First-principles data

Bi2 Te1 Tl1 (space group P4/mmm) by r2SCAN+rVV10 → net magnetization 0.00 μB per atom
SbTe2Se6 (space group C2/m) by r2SCAN+rVV10 → net magnetization 0.00 μB per atom
As1 S3 Y4 (space group I4/mmm) by DFT (r2SCAN) → net magnetization 0.00 μB per atom
CuAsO4 (space group Cmcm) by DFT (r2SCAN) → net magnetization 0.00 μB per atom